- Al1 Ga3 N3 P1 [R3m, #160], (0001) biaxial strain, ε = +2%: M05 calculated minimum vertical band gap 1.754 eV
- In1 Sc1 Zr4 [Cmmm, #65]: PBEsol lowest zone-centre optic mode frequency (negative when imaginary) 99.95 cm^-1
- Au3 Hf2 Rh1 [P4mm, #99], -0.5% axial strain in the [110] direction: LAK DOS within ~0.2 eV of EF 0.413 states/eV per atom
- Ag1 Ni1 P1 [F-43m, #216]: PBEsol enthalpy of formation 0.03 eV per atom
- In5As2Sb3 [Imm2], -4.5% biaxial strain in the (001) plane: LDA E_strain 30.05 meV/atom, average in-plane normal stress (+ tensile, − compressive) -3.584 GPa
- Au1 C2 K1 [P4/mmm, #123]: r²SCAN calculated Eg 2.03 eV
- Al1 B1 Ga2 N4 [P-42m, #111]: DSH calculated Eg 4.71 eV
- Cd4 S1 Se1 Te2 [R3m, #160], (0001) biaxial strain, ε = +0.5%: PBEsol E_strain 0.361 meV/atom, average in-plane normal stress (+ tensile, − compressive) 0.387 GPa
- Hf1 I1 La1 N2 [P21/m, #11], at a pressure of 2 GPa: HSE06 (remark: without LO-TO splitting) highest phonon wavenumber at q = 0 (without LO–TO splitting) 691 cm^-1
- Nb11 Ru1 [Immm, #71]: SevenNet-0 (machine-learned potential) lowest zone-centre optic mode frequency (negative when imaginary) 65.50 cm^-1
- C3 Hf1 Y2 [I4/mmm, #139]: PBEsol calculated Eg 0.00 eV
- Au5 V1 [P2/m, #10], (001) biaxial strain, ε = -0.75%: HSEsol magnetization M 0.00 μB per atom
- Cd2 In3 Mg1 Sc6 [C2/m, #12]: r²SCAN Mg–neighbour distance averaged over the 12 closest atoms 3.214 Å, Cd–neighbour distance averaged over the 12 closest atoms 3.208 Å
- Mo3 N4 Ti1 [P-6m2, #187]: RPA@r²SCAN (remark: doubtful: it includes the strain energy of another functional's geometry) enthalpy of formation -0.69 eV per atom
- Ag2 As3 Cu1 Sr3 [R32, #155], at a pressure of 6 GPa: LDA mean atomic volume 21.1 Å³/atom
- C1 Sc2 Zn1 Zr1 [P4/mmm, #123]: r²SCAN+SOC DOS within ~0.4 eV of EF 0.687 states/eV per atom